Calculated properties

Formula & Space group & Case & Theory & Remark & Result & experiment \\
\hline
InGaSSe & R3m & sheet, 2 layers & r²SCAN+D3(BJ) & doubtful & ionization potential 5.81 eV & - \\
ZnTe & P6₃mc & (101̄0) slab, thickness t = 11.1 Å & HSE06@PBE & - & electron affinity 3.40 eV & ZnTe (cubic, F-43m): electron affinity = 3.53 eV (298 K) \\
Au₅CuSn₆ & P3̄m1 & (101̄0) slab, thickness t = 11.2 Å & vdW-DF-C09 & doubtful: it includes the strain energy of another functional's geometry & surface energy 1.06 J/m² & - \\
Na₂TaNbO₆ & P4/mmm & - & DFT-PBEsol & - & bulk modulus 201 GPa & - \\
WSiC₂ & P3m1 & Ga_{Si} defect (site 2 of 2), substitution level 1/8 & DFT (LDA) & doubtful: it includes the strain energy of another functional's geometry & substitution energy 1.60 eV & - \\
TiPtSe₄ & P3̄m1 & - & rev-vdW-DF2 & - & density of states within about 0.4 eV of the Fermi level 0.322 states/eV per atom & - \\
ordered Ta₁.₅Nb₀.₅O₅ & Amm2 & neutral V_{O} defect (site 5 of 6), supercell size: 28 atoms, reference: pure elements & SevenNet-l3i5 (machine-learned potential) & - & formation energy 6.22 eV & - \\
HfSiC₂ & R3m & (112̄0) slab, thickness t = 6.6 Å & DFT-PBE & - & ionization potential 3.77 eV & - \\